Calculated properties

[r²SCAN+U] monoclinic TiV2O6 (titanium vanadium oxide) in Cm, monoclinic, (201) surface plane: surface energy σ = 0.7 J/m2
[the study of a defect (r²SCAN, against HSE06's band edges)] Cu6Zn3Sn3Se4S8 in Cm, interstitial Li: defect formation energy at mid-gap under the most favorable growth conditions = 0.84 eV, midgap interstitial formation energy E_form relative to the elemental phase = -1.04 eV
[PBE0] monoclinic Y15CoO32 in Cm, monoclinic: mean atomic volume = 13 Å³/atom
[r2SCAN] cubic Pb6SiO8 in F-43m, cubic: elastic shear modulus = 22 GPa, Young modulus = 55 GPa
[r2SCAN] orthorhombic Al16Ti7NbO40 (aluminum titanium niobium oxide) in Fmm2, orthorhombic, (011) surface plane: surface energy σ = 1.0 J/m2
[r2SCAN] tetragonal ZrTa3C4 (zirconium tantalum carbide) in I4/mmm, tetragonal, dilute O solute: enthalpy of solution of O substituting for C = -3.50 eV, heat of solution of oxygen on the carbon sublattice at the solubility limit = 1.18 eV, misfit volume of substitutional oxygen on the carbon sublattice = 1.0 Å3
[r²SCAN+rVV10] monoclinic GdICl2 in C2/m, monoclinic: mean atomic volume = 35 Å³/atom
[r2SCAN] tetragonal intermetallic BaAuSn3 in I4mm, tetragonal, neutral Au vacancy, Au-rich: formation energy = 1.2 eV
[r2SCAN] tetragonal HgCuAgGeTe4 in I-4, tetragonal, (102) surface plane: surface energy σ = 0.3 J/m2
[r2SCAN] AgMg2AlS4 in I-42m: density ρ = 2.96 g/cm3, ΔE vs. competing phases = 7 meV atom⁻¹, cohesion energy = 3.99 eV atom⁻¹
[r2SCAN] tetragonal intermetallic MnNi2 in I41/amd, tetragonal: average energy of a set of vacancies = 1.93 eV
[r²SCAN+rVV10] tetragonal LiIn5S8 (lithium indium sulfide) in P-42m, tetragonal: net magnetization = 0.0 μ_B/atom